crystal & symmetry & system & functional & remark & result \\
\hline
4H-silicon carbide & P63mc & Cl_C-Sc_Si associate, 4H, charge state -1, S = 1/2, hexagonal C and quasi-cubic Si sites, approximately C1 symmetry & PBEsol on HSE06 geometries & - & net spin on all the C atoms 0.29 electrons; net spin on all the Cl atoms 0.03 electrons; net spin on all the Sc atoms 0.01 electrons; net spin on all the Si atoms 0.67 electrons \\
tetragonal TaTiN2 & I41/amd & vacancy-mediated migration of bismuth, ordered-alloy cell, substitutional defect at N as a complex with a N monovacancy & RPBE on r2SCAN geometries & not checked against measurements & solute-vacancy binding energy (positive if they attract) 0.82 eV \\
monolayer WS2 & - & etch step F2(g) → 2 F (together on 1 S) (F2 breaking its F-F bond), cell area 1.39 nm² & r2SCAN+rVV10 & not checked against measurements; no saddle was found & activation barrier (from the start of the path) 0.00 eV \\
clean (111) surface of Ir & - & reaction Ru(EtCp)2 → Ru(EtCp)* + EtCp* (dissociative adsorption), 1.02 nm² supercell & rev-vdW-DF2//r2SCAN+rVV10 & r2SCAN+rVV10 missed its lab check on barriers; a higher saddle may lie on the way; crowded by its periodic images & transition-state energy (relative to the separated reactants) -0.51 eV; reverse barrier 2.25 eV \\
Cl-covered Ta(110) (0.8 Cl atoms per nm² on the terrace) & - & etch step *TaOCl + *Cl → TaOCl2(g) (the Ta is an adatom, and takes Cl from the terrace), 1.23 nm² supercell & RPBE//r2SCAN+rVV10 & not checked against measurements & reaction energy (to the adsorbed products, before desorption) 0.89 eV; reaction energy (to the adsorbed product in its lowest form found) 0.30 eV \\
rutile tin dioxide & - & point defect La_Sn, charge state -1, free-carrier scattering neglected, defect concentration 1 × 10²⁰ cm⁻³, directionally averaged & PBEsol (partly with r2SCAN force constants) + T-matrix and Boltzmann transport & the same calculation in r2SCAN missed its lab check on dopants that give free carriers & lattice thermal conductivity at 300 K (with only the defect's mass change) 37.9 W/(m K) \\
wurtzite beryllium oxide & P63mc & B_Be-H_i associate, ground-state structure at each charge state q & r2SCAN & not checked against measurements & lowest principal value of the elastic dipole (positive if it expands the crystal) (charge -2, Fermi level at the valence band top) 6.8 eV; middle principal value of the elastic dipole (positive if it expands the crystal) (charge -2, Fermi level at the valence band top) 26.1 eV; highest principal value of the elastic dipole (positive if it expands the crystal) (charge -2, Fermi level at the valence band top) 34.2 eV \\
alpha-alumina & - & Ga_Al-Zn_Al associate, charge 0, spin 1/2, about C1 symmetry, nucleus: O with 2 Al at 1.81 to 1.89 Å, 1 Zn at 1.91 Å and 1 Ga at 2.01 Å, 4.1 Å from the atom with the most spin & PBEsol on HSE06 geometries & HSE06, which gave the structure, may spread the hole too far & isotropic ¹⁷O hyperfine coupling a -10.3 MHz; axial ¹⁷O hyperfine coupling b (A∥ = a + 2b) -15.3 MHz; quadrupole coupling eQVzz/h of ¹⁷O 2.68 MHz; net spin on the atom (in its Voronoi cell) 0.093 electrons \\
wurtzite GaN & P63mc & Cd on Ga's site next to a vacancy of Ga, net spin 2 μB at charge -2 and 1 μB at charge -3 & HSE06 + one-dimensional multiphonon theory & the pair isn't bound at some charges; the carrier changes its orbital on the way; from an extrapolated curve; such values missed their lab check badly, and real capture can be far faster & direct multiphonon capture cross-section at 300 K (electron capture at charge -2) 1.5e-21 cm²; direct multiphonon capture cross-section at 150 K (electron capture at charge -2) 1.1e-22 cm²; direct multiphonon capture cross-section at 450 K (electron capture at charge -2) 5.9e-21 cm²; direct multiphonon capture coefficient at 300 K (electron capture at charge -2) 3.9e-14 cm³/s; activation energy of the capture cross-section near 300 K (electron capture at charge -2) 0.09 eV \\
interstitial O near the interface of amorphous Al2O3 on amorphous InGa3Zn2O8 & - & 5.8 Å into the amorphous InGa3Zn2O8 from interface 1, bonded to 1 O at charge +2, bonded to 1 Ga + 2 In + 1 Zn at charge -2, Fermi level at the VBM of amorphous InGa3Zn2O8, against O2 molecules & r2SCAN & one site in one model; not checked against measurements & formation energy (charge +2) 0.35 eV; formation energy (charge +1) 0.53 eV \\
zinc-blende gallium arsenide & - & Te_As-H_i associate, ground-state structure at each charge state q & HSE06 & the pair may not be bound & transition level above valence band (+2/0) 0.34 eV; pressure coefficient of the transition level's height above the valence band (+2/0) -39 meV/GPa; pressure coefficient of the transition level's depth below the conduction band (+2/0) 157 meV/GPa \\
hydroxylated (101) face of α-cristobalite SiO2 with 4.9 OH nm⁻² present as single silanols & - & band of the antisymmetric deformation of CH3 bonded to C (6 modes per cell) at the reacting site after the step O-HfCl3* + tBuOH → O-HfCl2(OtBu)* + HCl (earlier: HfCl4 binds at O-H and loses Cl as HCl), 1.6 nm² surface cell & r2SCAN+rVV10 & not checked against measurements; the product may have lower forms & infrared intensity (per cell, field normal to the surface) 7.0 km/mol \\
amorphous In-Ga-Zn-O (In:Ga:Zn = 3:1:1) & - & O atom (bonded to 1 In, 2 Ga and 1 Zn at 1.86 to 2.30 Å), defect-free, melt-quenched sample 7 & HSE06 on r2SCAN geometries & such values missed their lab check; a learned potential made the glass; the sign means little, as η is near 1 & quadrupole coupling C_Q of ¹⁷O 3.42 MHz \\
glassy TeO2 & - & reaction Te-O + H2O → Te-OH + H-O of one molecule with one Te-O bond, one site chosen for a low-lying TS, d(Te–O) = 2.13 Å, ∠Te–O–Te = 112°, 4 O on the attacked Te, 2 Te on the leaving O & r2SCAN on r2SCAN+rVV10 geometries & barely checked against measurements; a learned potential made the glass; probably about 0.2 eV too low, to judge by coupled cluster on molecules; a higher saddle may lie on the way & transition-state energy (relative to the free gas and the empty glass) 0.29 eV \\
interstitial O near the interface of Al2O3 on Ga-terminated GaAs(001) & - & 2.4 Å into the GaAs from interface 2, the lower cation-terminated (001) face of GaAs against Al2O3, bonded to 1 As + 1 Ga at charge 0, bonded to 4 Ga at charge -2 & r2SCAN & one site in one model; one charge is only metastable; its depth differs with its charge; the same calculation in HSE06 missed its lab check & transition level above valence band of GaAs (0/-1) 2.38 eV; transition level above valence band of GaAs (0/-2) 1.20 eV \\
cubic ruthenium aluminide & Pm-3m & interstitial-interstitial H–O complex, CsCl prototype, 108-site cell, d = 3.76 Å, non-overlapping host neighbour shells, H neighbours: 2 Ru + 2 Al, O neighbours: 2 Al + 2 Ru & RPBE on rescaled r2SCAN geometries & not checked against measurements & binding energy (positive if they attract) -0.073 eV \\